Calculated properties

Task: estimate the r2SCAN result for AuAl (space group No. 62).
Answer: ρ_calc 10.77 g/cm³, formation energy with respect to competing phases 5 meV per atom, E_coh 3.91 eV atom⁻¹ and Fermi-level density of states 0.23 per eV per atom
Measurements on AuAl (distorted MnP (B31) type, P21/m) find a density of 11 g/cm³ (X-ray density, Guinier X-ray diffraction).

Task: estimate the r2SCAN result for Hf3Pd2In3 (space group P-62m).
Answer: ρ_calc 11.33 g/cm³, formation energy with respect to competing phases 15 meV per atom, E_coh 4.82 eV atom⁻¹ and Fermi-level density of states 0.58 per eV per atom

Q: What does r2SCAN give for Hf36AgGe12N12 (space group No. 6) (ISPIN = 1)?
A: The ρ_calc is 12.58 g/cm³, the E_coh is 6.59 eV atom⁻¹ and the Fermi-level density of states is 0.429 per eV per atom.

Task: estimate the r2SCAN result for YGaN2 (space group No. 26).
Answer: ρ_calc 5.37 g/cm³, formation energy with respect to competing phases 216 meV per atom and E_coh 5.22 eV atom⁻¹